According to HSE06, a substitutional S impurity at the O site (SO) (site 4 of 4) in lanthanum bismuth oxide (LaBiO4) (P21/c, monoclinic) (on 1 of 16 sublattice sites) has a substitution energy of 2.26 eV. At the PBEsol level, a substitutional Sb impurity at the Si site (SbSi) in magnesium platinum silicide (MgPtSi) (Pnma, orthorhombic) (on 1 of 16 sublattice sites) shows a substitution energy of 0.89 eV. At the PBEsol level, a substitutional Ag impurity at the Cu site (AgCu) in Cu2Ga2STe3 (C2, monoclinic) (on 1 of 8 sublattice sites) shows a substitution energy of 0.20 eV. At the PBEsol level, a substitutional Mn impurity at the Ti site (MnTi) in intermetallic TiAl2 (P63/mmc, hexagonal) (on 1 of 12 sublattice sites) shows a substitution energy of 1.64 eV. At the SOGGA11 level, W substituting for Pd in B2 PdAl (Pm-3m) (1 in 16) (remark: doubtful) shows a substitution energy of 2.23 eV. At the r2SCAN+SOC level, a substitutional Zr impurity at the Y site (ZrY) (site 1 of 2) in yttrium carbide (Y3C) (Immm, orthorhombic) (on 1 of 27 sublattice sites) (remark: doubtful: it includes the strain energy of another functional's geometry) shows a substitution energy of -0.12 eV. At the r²SCAN level, Hf substituting for Nb (3-fold site) in Nb3GaC2 (P63/mmc) (1 in 24) shows a substitution energy of -0.46 eV. At the MACE-MPA-0 (machine-learned potential) level, Mn substituting for Sc in YSc2Pt9 (P4/mmm) (1 in 4) shows a substitution energy of 2.89 eV.